First-principles data

Calculations on orthorhombic LiO₂ with DFT (r2SCAN) yield a modulus of rigidity (G) of 38 GPa and a Young's modulus of 93 GPa.
With DFT (r2SCAN), we obtain for MgHf₃N₄ (C2/m, no. 12) a modulus of rigidity (G) of 178 GPa and a Young's modulus of 430 GPa.
Calculations on Li₂IrIn (F4̄3m, no. 216) with DFT-PBEsol yield a modulus of rigidity (G) of 30 GPa and a Young's modulus of 81 GPa.
With DFT (r2SCAN), we obtain for Ti₄₇In₁₆Sn (Cm, no. 8) a modulus of rigidity (G) of 39 GPa and a Young's modulus of 104 GPa.
Calculations on Sb₂TeSe₂ (R3m, no. 160) with r2SCAN+rVV10 yield a modulus of rigidity (G) of 21 GPa and a Young's modulus of 52 GPa.
With DFT (r2SCAN), we obtain for K₃BiAs₆Se₁₂ (P3̄, no. 147) a modulus of rigidity (G) of 9 GPa and a Young's modulus of 23 GPa.
Calculations on Ta3Ge2 (P4/mbm) with DFT (r2SCAN) yield a modulus of rigidity (G) of 98 GPa and a Young's modulus of 254 GPa.
With r2SCAN+rVV10, we obtain for PdSe (P6₃/mmc, no. 194) a modulus of rigidity (G) of 8 GPa and a Young's modulus of 25 GPa.
Calculations on Sc6In2O (P-3m1) with r2SCAN+rVV10 yield a modulus of rigidity (G) of 57 GPa and a Young's modulus of 139 GPa.
Calculations on (NH4)2NaAlF6 (Fm-3m) with DFT (r2SCAN) yield a modulus of rigidity (G) of 18 GPa and a Young's modulus of 49 GPa.
Calculations on HfNi₄Pd (F4̄3m, no. 216) with DFT-PBEsol yield a modulus of rigidity (G) of 104 GPa and a Young's modulus of 270 GPa.
Calculations on CaRu₂O₆ (P3̄1m, no. 162) with DFT (r2SCAN) yield a modulus of rigidity (G) of 49 GPa and a Young's modulus of 129 GPa.